1. hydroxylated β-Ga2O3(010) surface with 5.8 terminal and 5.8 bridging OH groups per nm², adsorbed product of the step OH* + HCOOH → O2CH* + H2O, at a coverage of 0.73/nm²: r2SCAN on r2SCAN+rVV10 geometries (remark: the product may have lower forms) ΔE_vac (adsorbate-covered minus adsorbate-free surface) -0.03 eV
2. −1.5% in-plane-strained GaN(10-10) with no spectator adsorbates, reaction H* + H* → H2(g) (recombinative desorption) at two bonded surface atoms (Ga-H and N-H), periodic surface cell, 1.28 nm²: RPBE//r2SCAN+rVV10 (remark: not checked against measurements) reaction energy to the separated products 1.60 eV, reaction energy, final state = products on the surface before desorption 1.65 eV, desorption energy of the gaseous product -0.05 eV
3. Ti(CH2)Cl3* on Si/Ti-terminated Ti5Si3(0001): rev-vdW-DF2 (remark: the program warned about an electronic state) Bader net charge Q_ads -1.56 e, work function change upon adsorption at one adsorbate per 1.44 nm² 0.09 eV, wavenumber of the stiffest harmonic adsorbate mode 2862 1/cm
4. gas-phase ion-pair formation e⁻ + WMe5 → WMe4⁺ + CH3⁻ + e⁻: CCSD(T)//ωB97X-D3(BJ) (remark: not checked against measurements) thermodynamic threshold energy at 0 K 8.42 eV
5. F-terminated Si(100)-(2×1) (one F per dimer atom), C atom (in C6H16NSi; bonded to H, N and 2 C; one of 2 alike) of reacted SiH3(NiPr2) (split into C6H16FNSi (with F from the slab, with no bond to the surface) and H (on Si)), at a coverage of 0.85/nm²: HSE06 ΔSCF on r2SCAN+rVV10 geometries (remark: not checked against measurements; other products may be lower) core-level C 1s binding-energy shift (relative to C bonded to H, N and 2 C in gaseous SiH3(NiPr2)) -0.03 eV
6. Si(NH2)2(OH)-NHSiH3 Si3N4 model cluster at the second transition state of its Si-N bond hydrolysis in pure water, 2 further explicit waters, in pure water, associative path; at this point: H transfer: B3LYP-D4/C-PCM interatomic distance r(Si-N) for the bond to the departing group 1.930 angstrom, unsigned wavenumber of the imaginary mode 894 1/cm
7. argutite (GeO2), Al on the Ge site adjacent to the O vacancy, charge 0, spin 1/2, about C2v symmetry, nucleus: O with 3 Ge at 1.87 to 1.91 Å, 1.88 Å from the atom with the most spin, mean of 2 alike: PBEsol on HSE06 geometries (remark: this charge is never the stable one) isotropic hyperfine interaction with the oxygen-17 nucleus -23.8 MHz, axial component of the ¹⁷O hyperfine tensor, (A∥ − A_iso)/2 -4.00 MHz, ¹⁷O quadrupole coupling constant 8.11 MHz, Voronoi spin population of the atom 0.027 electrons
8. a-InZnO (In:Zn = 1:1), O atom (bonded to 2 In and 2 Zn; 3.51 Å from the defect) at an O vacancy (charge 0; the missing O was bonded to 4 In; nearest metals In at 1.4 Å, In at 2.0 Å, In at 2.4 Å, In at 2.5 Å and Zn at 3.3 Å): HSE06 on r2SCAN geometries (remark: such values missed their lab check; a learned potential made the glass) C_Q(¹⁷O) 2.15 MHz